Calculated properties

PET-OMAD-S (machine-learned potential) gives cubic Li₃La (Pm3̄m) (remark: doubtful: the cell and its end members may not have kept one structure) an energy of mixing from La and Li in the Fm-3m structure of 350.6 meV/atom.